Na2UTeO7 (space group Ama2) by DFT-r2SCAN => powder SHG coefficient 1.29 pm/V, maximum second-order NLO coefficient d for co-polarized fundamental and SH waves 2.11 pm/V, Miller's ratio 0.063 pm/V
GdH3 (space group P-3c1, #165) by DFT-r2SCAN => net spin moment 0.00 μB per atom
CuAu-ordered CuInS2 by DFT-r2SCAN => largest phonon frequency in the Brillouin zone 349 cm^-1, maximum ω_LO(Γ) 329 cm^-1, average phonon wavenumber 190 cm^-1, θ_D (from mean phonon frequency) 364 K, largest gap in the phonon spectrum 73 cm^-1, ZPE 35.3 meV/atom [experiment: CuInS2 (chalcopyrite, I-42d): Debye temperature = 264 K]
buckhornite (Pb2BiAuTe2S3), temp. 300 K by r²SCAN+rVV10 => size of cubic forces relative to harmonic forces in per cent for classical thermal motion 21, four-phonon share of heat-carrying phonon scattering in per cent 24, percentage contribution of tunneling to thermal conductivity 20
CsK2CoO2 (space group I4/mmm) by r²SCAN and HSE06 => optical dielectric constant 3.56, lattice contribution to the static dielectric constant 7.07, refr. index 1.89, optical birefringence 0.167, reflectance R (hν < E_g) 0.094, α_e 14.8 Å³ per formula unit
AgIn3Te4 (space group P-4m2, #115) by r²SCAN+rVV10 (remark: has imaginary modes; without LO-TO splitting) => ω_max(Γ) 188 cm^-1
Sr3Cr2TiO9 (space group C2, #5) by r²SCAN+U and PBEsol+U => largest thickness-shear coupling k² 0.1 %, thin-film piezo coefficient e31f (max.) 0.50 C m⁻², max. energy harvesting FoM 0.51 GPa
ScAu2Al (space group Fm-3m, #225) by DFT-r2SCAN => maximum phonon energy 33 meV